Calculated properties

| Crystal | Space group | Theory | Remark | Highest phonon wavenumber at q = 0 (without LO–TO splitting) [cm^-1] |
|---|---|---|---|---|
| Nb3S2 | #139 | GFN1-xTB (tight binding) | doubtful: it relaxed to a cell whose proportions differ from the given one's by over 8%; without LO-TO splitting | 242 |